Calculated properties

Task: estimate the r2SCAN+rVV10 result for the band of the C-C stretch of CH3 bonded to C (the 3rd highest in wavenumber of 3 such; 2 modes per cell) at the reacting site after the step O-H* + Mo(NtBu)2(NMe2)2 → O-Mo(NtBu)2(NMe2)* + HNMe2 on α-cristobalite SiO₂(101) slab bearing 4.9 single silanols (≡Si-OH) per square nanometer of surface (computational cell 1.6 nm² in area) (remark: such values missed their lab check in r2SCAN+rVV10; the product may have lower forms).
Answer: intensity-weighted band center in the harmonic approximation 813 cm-1 and harmonic frequency with H replaced by D 704 cm-1